{"compound": "rutile palladium(IV) oxide", "system": "at p = 8 GPa", "method": "PW91", "volume [Å³/atom]": 10.7}
{"compound": "B₆N₅P", "space_group": "#187", "method": "PBE+D3", "hole mass (harmonic mean over directions) [m_e]": 0.109}